Computed values

rev-vdW-DF2 gives ordered Zr₀.₅Ti₀.₅Te₂ in P2/m, #10 a crystallographic density Dx of 6.38 g/cc, a signed distance to the hull of all other phases (positive above) of 12 meV atom⁻¹ and a DOS at the Fermi level of 0.42 per eV per atom.

DFT-r2SCAN gives SrAl₁₂O₁₉ in P6₃mc, #186 a crystallographic density Dx of 4.02 g/cc, a signed distance to the hull of all other phases (positive above) of -5 meV atom⁻¹ and a cohesive energy Ec of 6.41 eV atom⁻¹.

DFT-r2SCAN gives MgHfN₂ in R-3m, #166 a crystallographic density Dx of 8.55 g/cc, a signed distance to the hull of all other phases (positive above) of 13 meV atom⁻¹ and a cohesive energy Ec of 6.08 eV atom⁻¹.

r2SCAN+U predicts that V9O17 in P-1 has a crystallographic density Dx of 4.65 g/cc and a signed distance to the hull of all other phases (positive above) of 3 meV atom⁻¹.

r2SCAN+rVV10 gives ZnCN₂ in I-42d, #122 a crystallographic density Dx of 3.42 g/cc, a signed distance to the hull of all other phases (positive above) of -122 meV atom⁻¹ and a cohesive energy Ec of 4.90 eV atom⁻¹.

r2SCAN+rVV10 predicts that 2H-LiNbS₂ in P6₃/mmc, #194 has a crystallographic density Dx of 4.34 g/cc, a signed distance to the hull of all other phases (positive above) of -66 meV atom⁻¹ and a cohesive energy Ec of 5.16 eV atom⁻¹.

DFT-r2SCAN predicts that Y₃N₂ in R-3m, #166 has a crystallographic density Dx of 5.29 g/cc, a signed distance to the hull of all other phases (positive above) of 31 meV atom⁻¹, a cohesive energy Ec of 5.92 eV atom⁻¹ and a DOS at the Fermi level of 0.40 per eV per atom.

DFT-r2SCAN gives ordered CaTe₀.₇₅S₀.₂₅ in R3m, #160 a crystallographic density Dx of 2.94 g/cc, a signed distance to the hull of all other phases (positive above) of 324 meV atom⁻¹ and a cohesive energy Ec of 4.00 eV atom⁻¹.

DFT-r2SCAN predicts that La₃NiGa in Pmc2₁, #26 has a crystallographic density Dx of 6.67 g/cc, a signed distance to the hull of all other phases (positive above) of 36 meV atom⁻¹, a cohesive energy Ec of 4.23 eV atom⁻¹ and a DOS at the Fermi level of 1.04 per eV per atom.

optB86b-vdW gives Al₂CS in I-42d, #122 a crystallographic density Dx of 2.65 g/cc and a signed distance to the hull of all other phases (positive above) of -27 meV atom⁻¹.

DFT-r2SCAN predicts that BaTlPb₂ in P4/mmm, #123 has a crystallographic density Dx of 9.42 g/cc, a signed distance to the hull of all other phases (positive above) of 72 meV atom⁻¹, a cohesive energy Ec of 2.85 eV atom⁻¹ and a DOS at the Fermi level of 0.63 per eV per atom.

optB86b-vdW predicts that Ba2PtCu in R3m has a crystallographic density Dx of 6.28 g/cc, a signed distance to the hull of all other phases (positive above) of 35 meV atom⁻¹ and a DOS at the Fermi level of 1.06 per eV per atom.

DFT-r2SCAN gives 2H-CuAlO2 in P63/mmc a crystallographic density Dx of 5.14 g/cc, a signed distance to the hull of all other phases (positive above) of -27 meV atom⁻¹ and a cohesive energy Ec of 5.58 eV atom⁻¹. Experimentally, CuAlO2 (rhombohedral, R-3m) has a density of 5.104 g/cm³ (X-ray).

DFT-r2SCAN gives Sr₂Pd₄P₃ in I-4m2, #119 a crystallographic density Dx of 6.72 g/cc, a signed distance to the hull of all other phases (positive above) of -15 meV atom⁻¹, a cohesive energy Ec of 4.32 eV atom⁻¹ and a DOS at the Fermi level of 0.35 per eV per atom.

DFT-r2SCAN gives monticellite (CaMgSiO₄) in Pnma, #62 a crystallographic density Dx of 3.06 g/cc, a signed distance to the hull of all other phases (positive above) of -14 meV atom⁻¹ and a cohesive energy Ec of 6.05 eV atom⁻¹. Experiment gives it a density of 3.046 g/cm³ (monticellite, 298 K).

DFT-r2SCAN gives Sc₆TeO₁₂ in R-3, #148 a crystallographic density Dx of 4.54 g/cc, a signed distance to the hull of all other phases (positive above) of -23 meV atom⁻¹ and a cohesive energy Ec of 6.51 eV atom⁻¹.

DFT-r2SCAN predicts that ZrSnTe4 in Cmc21 has a crystallographic density Dx of 5.92 g/cc, a signed distance to the hull of all other phases (positive above) of -7 meV atom⁻¹ and a cohesive energy Ec of 3.65 eV atom⁻¹.

DFT-r2SCAN gives Sm₃MnAlS₇ in P6₃, #173 a crystallographic density Dx of 4.86 g/cc and a signed distance to the hull of all other phases (positive above) of -4 meV atom⁻¹.

r2SCAN+rVV10 gives Mg₂CdZn₂Se₅ in Imm2, #44 a crystallographic density Dx of 4.57 g/cc, a signed distance to the hull of all other phases (positive above) of 21 meV atom⁻¹ and a cohesive energy Ec of 3.23 eV atom⁻¹.

DFT-r2SCAN predicts that Gd₂Fe₁₂P₇ in Pm, #6 has a crystallographic density Dx of 7.32 g/cc, a signed distance to the hull of all other phases (positive above) of 40 meV atom⁻¹, a cohesive energy Ec of 4.72 eV atom⁻¹ and a DOS at the Fermi level of 0.47 per eV per atom.

r2SCAN+U gives KNiSbO₄ in Cm, #8 a crystallographic density Dx of 4.66 g/cc and a signed distance to the hull of all other phases (positive above) of 38 meV atom⁻¹.

DFT-r2SCAN gives Ni₃Zn₄ in P6₃/m, #176 a crystallographic density Dx of 8.69 g/cc, a signed distance to the hull of all other phases (positive above) of 67 meV atom⁻¹, a cohesive energy Ec of 3.01 eV atom⁻¹ and a DOS at the Fermi level of 0.48 per eV per atom.

DFT-r2SCAN gives ordered Cd₀.₇₅Zn₀.₂₅O in Pmn2₁, #31 a crystallographic density Dx of 6.44 g/cc, a signed distance to the hull of all other phases (positive above) of 60 meV atom⁻¹ and a cohesive energy Ec of 3.28 eV atom⁻¹.

DFT-r2SCAN gives AgSbSe in Pnma, #62 a crystallographic density Dx of 5.79 g/cc, a signed distance to the hull of all other phases (positive above) of 28 meV atom⁻¹ and a cohesive energy Ec of 2.78 eV atom⁻¹.